## PbCaHf2O6 (P4/mmm)
PBEsol results
remark: doubtful
hole mass (harmonic mean over directions): 1.936 m_e

## PbCd3Se2Te2 (Pm)
PBE results
remark: doubtful
hole mass (harmonic mean over directions): 1.416 m_e

## Ge2SSe (P21/m), uniaxial strain ε = -0.8% along [100]
PBEsol results
hole mass (harmonic mean over directions): 0.436 m_e

## HfZr3S8 (P1), -2.4% uniaxial strain along [100], other dimensions held
GFN1-xTB (tight binding) results
hole mass (harmonic mean over directions): 0.665 m_e
energy relative to the unstrained cell: 4.300 meV/atom
uniaxial stress, positive in tension: -2.725 GPa

## Cs2Tl2Br3Cl3 (Fmm2)
PBEsol results
hole mass (harmonic mean over directions): 0.491 m_e

## InF3 (Pm-3m), lattice parameters set to ScF3 values
PBE results
remark: doubtful
hole mass (harmonic mean over directions): 0.865 m_e

## CsSbI4 (Cmmm)
PBEsol results
remark: doubtful
hole mass (harmonic mean over directions): 1.166 m_e

## Li2TaNbO6 (R-3)
PBE results
hole mass (harmonic mean over directions): 1.794 m_e
shear modulus (Hill average): 98.12 GPa
Young's modulus (Hill average): 239.2 GPa
elastic constant C11: 262.6 GPa
elastic constant C12: 49.03 GPa

## LaLuAl2O6 (I-42m), +1% (001) biaxial strain
mBJ results
remark: doubtful
hole mass (harmonic mean over directions): 1.481 m_e

## ZrHfO4 (I-4m2)
PBEsol results
remark: doubtful
hole mass (harmonic mean over directions): 1.124 m_e

## MgZn5O6 (P3m1), -1% (0001) biaxial strain
PBEsol results
hole mass (harmonic mean over directions): 0.584 m_e
energy relative to the unstrained cell: 1.725 meV/atom
mean in-plane stress, positive in tension: -2.183 GPa

## SnWO5 (Pmn21)
WC results
remark: doubtful
hole mass (harmonic mean over directions): 2.134 m_e

## NaLi6BiO6 (R-3m)
revPBE+D3(BJ) results
hole mass (harmonic mean over directions): 1.749 m_e

## Ge4SSe3 (Pm), under biaxial strain of +3.6% in the (001) plane, other dimensions fixed
LDA results
hole mass (harmonic mean over directions): 0.611 m_e

## GeSi2N4 (Pm), under biaxial strain of +1% in the (100) plane, other dimensions fixed
GFN1-xTB (tight binding) results
hole mass (harmonic mean over directions): 1.943 m_e
energy relative to the unstrained cell: 2.861 meV/atom
mean in-plane stress, positive in tension: 3.850 GPa

## PbGeO2 (Cmc21)
LDA results
remark: doubtful
hole mass (harmonic mean over directions): 1.970 m_e

## PbGeSSe (Pmc21), -1% biaxial strain in the (010) plane
PW91 results
hole mass (harmonic mean over directions): 0.387 m_e

## CdZn6O7 (Imm2), lattice parameters set to MgZn6O7 values
PBE results
hole mass (harmonic mean over directions): 0.282 m_e

## GaS (P63mc), +3.38% shear, axes [1-100] and [11-20]
LDA results
hole mass (harmonic mean over directions): 0.346 m_e

## wurtzite-stannite Ag2ZnSnS4
LDA results
hole mass (harmonic mean over directions): 0.236 m_e

## CaCl2 (Fm-3m)
PBEsol results
hole mass (harmonic mean over directions): 0.899 m_e

## ScGe2SbS5 (P3m1)
GLLB-SC results
hole mass (harmonic mean over directions): 1.056 m_e

## MgCdZn2S4 (Pm)
PBE results
hole mass (harmonic mean over directions): 0.503 m_e

## Ga2GeSiO7 (Cm)
revPBE results
remark: doubtful
hole mass (harmonic mean over directions): 2.190 m_e

## SiSn (R3m)
r2SCAN results
hole mass (harmonic mean over directions): 0.125 m_e

## ScGaInAlO6 (Cm), uniaxial [010] strain of +1.6%, laterally clamped
PBE results
remark: doubtful
hole mass (harmonic mean over directions): 2.041 m_e

## beta-BiI (C2/m), +2.4% biaxial strain in the (100) plane
PBE+D3(BJ) results
hole mass (harmonic mean over directions): 0.220 m_e
energy relative to the unstrained cell: 4.268 meV/atom
mean in-plane stress, positive in tension: 0.706 GPa

## W3MoO12 (I4mm), -0.75% (100) biaxial strain
PBEsol results
remark: doubtful
hole mass (harmonic mean over directions): 1.663 m_e

## RbPb2O6I (Fm-3m)
PBEsol results
remark: doubtful
hole mass (harmonic mean over directions): 2.684 m_e

## Hf2GeSiO8 (Cmm2), +1.8% shear, axes [001] and [100]
GLLB-SC results
hole mass (harmonic mean over directions): 2.261 m_e

## GaIn3O6 (Pm), uniaxial strain ε = +1% along [100]
PBEsol results
remark: doubtful
hole mass (harmonic mean over directions): 2.029 m_e

## Sc3InN4 (Cmmm), +2.4% (001) biaxial strain
LDA results
hole mass (harmonic mean over directions): 0.331 m_e
energy relative to the unstrained cell: 19.07 meV/atom
mean in-plane stress, positive in tension: 10.68 GPa